CuRb$_2$Cl$_6$ (C2/c) was studied in r²SCAN, where its ΔE$_f$ equals -1.2 eV atom⁻¹.
Within r2SCAN+rVV10, CaSiO$_4$H$_3$Cl (P1) is found to have a ΔE$_f$ of -2.1 eV atom⁻¹.
Within r²SCAN, AlMn$_4$Mo$_3$ (R$\bar{3}$m) is found to have a ΔE$_f$ of 0.0 eV atom⁻¹.
Ni$_9$La$_2$B$_6$ (R$\bar{3}$m) was studied in GGA-PBE, where its ΔE$_f$ equals -0.3 eV atom⁻¹.
Within r²SCAN, CuY$_2$LiSe$_4$ (R3m) is found to have a ΔE$_f$ of -1.7 eV atom⁻¹.
Ca1 Co1 H6 Li1 O6 (R3) was studied in r2SCAN+rVV10, where its ΔE$_f$ equals -1.6 eV atom⁻¹.
rutile-type MnF$_2$ was studied in r2SCAN+U+rVV10, where its ΔE$_f$ equals -2.9 eV atom⁻¹. Measurements on MnF2 (P42/mnm) find a formation enthalpy of -190 kcal/mol (298 K).
Within GGA-PBE, InPdScLi (F$\bar{4}$3m) is found to have a ΔE$_f$ of -0.6 eV atom⁻¹.
MnRe$_2$B$_2$ (P4/mbm) was studied in GGA-PBE, where its ΔE$_f$ equals -0.2 eV atom⁻¹.
Within GGA-PBE, NiTi$_3$B$_2$ (Amm2) is found to have a ΔE$_f$ of -0.7 eV atom⁻¹.
Within r2SCAN+U, ZrCdF$_6$ (R$\bar{3}$) is found to have a ΔE$_f$ of -3.5 eV atom⁻¹.
Within r²SCAN, NaCl-type HoO is found to have a ΔE$_f$ of -3.0 eV atom⁻¹.
B-type Sc$_2$O$_3$ was studied in GGA-PBE, where its ΔE$_f$ equals -3.5 eV atom⁻¹. In experiments on Sc2O3 (Ia-3), the formation enthalpy is -1906.7 kJ/mol (298 K).
Within r2SCAN+rVV10, Ga$_2$Hg$_3$Br$_8$ (P$\bar{1}$) is found to have a ΔE$_f$ of -0.7 eV atom⁻¹.
Within r²SCAN, NaCaYF6 (Imm2) is found to have a ΔE$_f$ of -4.1 eV atom⁻¹.
Within GGA-PBE, SmCu2O4 (C2/c) is found to have a ΔE$_f$ of -1.6 eV atom⁻¹.